Simulation summary

Si2O3H2 in R-3, uniaxial strain ∥ [0001]: +2.4%, transverse dimensions constant by PET-OMAD-S+D3(BJ) (machine-learned potential) -> E(ε) − E(0) 0.427 meV per atom, longitudinal stress in uniaxial tension (+) or compression (−) 0.481 GPa
MgZnO2 in Pmn21, under biaxial strain of -1% in the (001) plane by PET-OMAD-S (machine-learned potential) -> E(ε) − E(0) 1.631 meV per atom, mean biaxial stress (tension positive) -2.169 GPa
GaAlSb2 in P3m1, under biaxial strain of +1% in the (11-20) plane by MACE-MPA-0 (machine-learned potential) -> E(ε) − E(0) 1.773 meV per atom, mean biaxial stress (tension positive) 0.944 GPa
monoclinic Cu6Sn5, under biaxial strain of -1.5% in the (001) plane by MACE-MPA-0 (machine-learned potential) -> E(ε) − E(0) 3.096 meV per atom, mean biaxial stress (tension positive) -1.854 GPa
marcasite-type osmium diantimonide, +1% strain applied along the [100] axis by PET-OMat-S (machine-learned potential) -> E(ε) − E(0) 1.204 meV per atom, longitudinal stress in uniaxial tension (+) or compression (−) 1.805 GPa
Si2GeO6 in C222, under biaxial strain of -2% in the (010) plane by rigid-ion Morse (force field) -> E(ε) − E(0) 6.901 meV per atom, mean biaxial stress (tension positive) -3.741 GPa
wurtzite cadmium selenide, under biaxial strain of +0.75% in the (0001) plane by vdW-DF-C09 -> E(ε) − E(0) 0.765 meV per atom, mean biaxial stress (tension positive) 0.572 GPa
Mg3Zn5O8 in P3m1, +3% shear strain between [11-20] and [0001] by rigid-ion Morse (force field) -> E(ε) − E(0) 1.362 meV per atom, σ_shear 1.234 GPa
tin monoxide in Pmn21, +1% strain applied along the [001] axis by PET-OMat-S+D3(BJ) (machine-learned potential) -> E(ε) − E(0) 0.032 meV per atom, longitudinal stress in uniaxial tension (+) or compression (−) 0.080 GPa
MgSiAs2O8 in Amm2, uniaxial strain ∥ [010]: +2%, transverse dimensions constant by PET-MAD-S 1.6 (machine-learned potential) -> E(ε) − E(0) 3.956 meV per atom, longitudinal stress in uniaxial tension (+) or compression (−) 5.556 GPa
WMoO6 in Fm-3m, +1% biaxial strain in the (001) plane by GGA-PBEsol -> E(ε) − E(0) 2.915 meV per atom, mean biaxial stress (tension positive) 5.485 GPa
ZnCd3O4 in P-43m, under biaxial strain of -0.5% in the (111) plane by DFT-LDA -> E(ε) − E(0) 0.334 meV per atom, mean biaxial stress (tension positive) -0.737 GPa